{"compound": "indium impurity at the CSL Σ5 (310)[001] symmetric tilt boundary in fcc copper", "system": "replacing copper 2.1 Å from the grain-boundary plane, one solute atom for every 0.81 nm²", "method": "DFT (r2SCAN)", "remark": "this method missed its lab check", "segregation energy from substitutional solution in bulk copper (negative when the solute is bound) [eV]": -0.29}
{"compound": "gas-phase elimination of atomic hydrogen from SnHCl3⁺ yielding SnCl3⁺", "method": "ωB97M-V//ωB97X-D3(BJ)", "remark": "not checked against measurements", "ΔE of dissociation at 0 K [eV]": 0.65}